crystal, symmetry, system, functional, total energy minus that of the Amm2 configuration in which 42% of pairs are unlike [meV atom⁻¹]
ordered InP0.375As0.625, Pm, "Pm ordering, 42% unlike pairs", DFT-PBEsol, 0.079